Formula & System & Functional & Remark & Gibbs energy of the reactant complex relative to the separated reactants (25 °C) [kJ/mol] & Gibbs energy of the first transition state relative to the separated reactants (Si-F forms, 25 °C) [kJ/mol] & Gibbs energy of the first intermediate relative to the separated reactants (adduct, 25 °C) [kJ/mol] & Gibbs energy of the second transition state relative to the separated reactants (Si-Si breaks, 25 °C) [kJ/mol] & Gibbs energy of the second intermediate relative to the separated reactants (with the bond broken and a new group on the center, 25 °C) [kJ/mol] & Gibbs energy of the product complex relative to the separated reactants (25 °C) [kJ/mol] \\
\hline
breaking of the silicon–silicon bond in Si(GeH$_{3}$)(SiH$_{3}$)(OH)-SiH$_{3}$ (a molecular model of SiGe) by the F⁻ ion in water & 3 further explicit waters, etchant at 1 mol/L, associative path & ωB97M-V/SMD//B3LYP-D4 & this method missed its lab check & 18.7 & 46.1 & 23.8 & 64.5 & 53.8 & -59.4 \\